DFT results

Compound, Symmetry, System, Functional, Remark, Result
CrMnAs, P4/nmm, "Fe substituting for Mn, 1 in 8", HSEsol, -, "near-Fermi-level density of states (DOS, window half-width ≈ 0.4 eV) 0.100 states/eV per atom; spin polarization near the Fermi level 17.53 %; total spin magnetic moment of the cell 1.021 μB; maximum spin magnetic moment on a single atom 4.369 μB"
GaAl5, P-3m1, "neutral Ga vacancy, 24-atom cell", r2SCAN, -, "near-Fermi-level density of states (DOS, window half-width ≈ 0.4 eV) 0.368 states/eV per atom"
Ti3Cu4Si2, P-62m, "neutral Ti-on-Cu antisite (9-fold site), 27-atom cell", r2SCAN, -, "near-Fermi-level density of states (DOS, window half-width ≈ 0.4 eV) 0.618 states/eV per atom"
Ti4O5, I4/m, "Cd substituting for Ti, 1 in 16", GFN1-xTB (tight binding), -, "near-Fermi-level density of states (DOS, window half-width ≈ 0.4 eV) 1.788 states/eV per atom"
trigonal NbSn4S6Se4, P3m1, "phosphorus substituting for selenium (site 3 of 4), substitution level 1/12", rVV10, -, "near-Fermi-level density of states (DOS, window half-width ≈ 0.4 eV) 0.321 states/eV per atom"
TiCu2Al, Fm-3m, "Nb substituting for Ti, 1 in 8", r2SCAN, -, "near-Fermi-level density of states (DOS, window half-width ≈ 0.4 eV) 0.442 states/eV per atom"
tetragonal CdSn4Te5, I4/m, -, r2SCAN, doubtful, "near-Fermi-level density of states (DOS, window half-width ≈ 0.4 eV) 0.132 states/eV per atom"
rhombohedral Ge7Sb, R3m, -, r2SCAN+SOC, "doubtful: the k-mesh, or the interpolation on it, may be too coarse", "near-Fermi-level density of states (DOS, window half-width ≈ 0.4 eV) 0.579 states/eV per atom"